DFT results

SOGGA gives W2ReS5Se (Cm, No. 8) (remark: doubtful: it includes the strain energy of another functional's geometry) an E_f of -0.67 eV per atom.

vdW-DF-cx predicts that AgRh3Pt5 (Fmm2, No. 42) (remark: doubtful: it includes the strain energy of another functional's geometry) has an E_f of 0.06 eV per atom.

mBEEF predicts that ordered Al0.8Ga0.2P0.4As0.6 (Cm, No. 8) (remark: doubtful: it includes the strain energy of another functional's geometry) has an E_f of -0.65 eV per atom.

TM gives TiSe2 (P63/mmc, No. 194) (remark: doubtful: it includes the strain energy of another functional's geometry) an E_f of -1.12 eV per atom.

r2SCAN-L predicts that TiAs (P213, No. 198) (remark: doubtful: it includes the strain energy of another functional's geometry) has an E_f of -0.83 eV per atom. In the lab, TiAs (P63/mmc) shows a formation enthalpy of -35.8 kcal/mol (298 K).

PBEsol gives CdGePAs (I212121) an E_f of -0.07 eV per atom.

r²SCAN gives BaO (P63/mmc, No. 194) an E_f of -2.72 eV per atom. In experiments on BaO (NaCl type, Fm-3m), the formation enthalpy is -553.5 kJ/mol (298 K).

MS2 predicts that Tl2HfBr2I4 (C2/m, No. 12) (remark: doubtful: it includes the strain energy of another functional's geometry) has an E_f of -1.01 eV per atom.

r2SCAN+rVV10 gives Pb4AtI7 (Cm, No. 8) an E_f of -0.99 eV per atom.

r²SCAN gives HfNb5C4 (C2/m, No. 12) an E_f of -0.70 eV per atom.

r2SCAN+D3(BJ) predicts that NbS2 (P-6m2, No. 187) has an E_f of -1.28 eV per atom. Measurements on NbS2 (phase not stated) find a formation enthalpy of -356 kJ/mol (298.15 K).

PBEsol predicts that MgP2 (Pna21, No. 33) has an E_f of -0.36 eV per atom.

PET-MAD-S 1.6 (machine-learned potential) predicts that CaPt2Ga2 (P4/nmm, No. 129) has an E_f of -0.94 eV per atom.

HSE06 gives Ni12Sn3Bi (P4/mmm) an E_f of -0.10 eV per atom.

HSE06 gives ordered Hf0.75Zr0.25InN2 (I4mm, No. 107) (remark: doubtful: it includes the strain energy of another functional's geometry) an E_f of -0.67 eV per atom.

r²SCAN gives Cu4Al2InBS8 (C2, No. 5) an E_f of -0.72 eV per atom.

N12 gives Pt2Ni (I4/mmm, No. 139) (remark: doubtful: it includes the strain energy of another functional's geometry) an E_f of -0.07 eV per atom.

PET-OMat-S (machine-learned potential) predicts that Co4NiPtAl6 (C2/m, No. 12) has an E_f of -0.65 eV per atom.

LDA gives ordered CdGeP1.5As0.5 (C2, No. 5) (remark: doubtful: it includes the strain energy of another functional's geometry) an E_f of -0.07 eV per atom.

HSE06+D3(BJ) gives Bi5SbS4Te5 (P3m1) an E_f of -0.31 eV per atom.

rMS-RPBEl predicts that Ba4In4AsP3 (Pm) (remark: doubtful: it includes the strain energy of another functional's geometry) has an E_f of -0.81 eV per atom.

PBEsol+D3(BJ) gives La2STe2 (Cmc21, No. 36) (remark: doubtful: it includes the strain energy of another functional's geometry) an E_f of -1.76 eV per atom.

PBEsol gives LaGaO3 (Imma, No. 74) an E_f of -2.78 eV per atom.

MACE-MPA-0 (machine-learned potential) gives LuAlLa6O2 (Pmma) an E_f of -1.29 eV per atom.